Computed values

| compound | system | functional | remark | result |
|---|---|---|---|---|
| nitrogen vacancy with added hydrogen near the interface between Si2N2O and (001) silicon | in the silicon, 0.2 Å away from interface 1 | HISS | one site in one model; the defect moves or rebonds away from this site; includes a wider rearrangement of the stack; not checked against measurements | passivation reaction energy (negative if exothermic) exchanging atoms with H2 molecules (Fermi level at mid-gap of Si) -0.76 eV |
| acetylacetone (enol) adsorbed on β-Si3N4(0001) with 6.0 Si-H and 6.0 NH per nm² | molecularly adsorbed at 0.67 per nm² | HSE06-D3//r2SCAN+rVV10 | not checked against measurements | adsorption energy (negative if bound) -0.64 eV |